Computed values

Ga2ZnNa6 (space group C2/m, No. 12) by PBEsol -> average distance d_avg from Na to the 10 nearest atoms 3.360 Å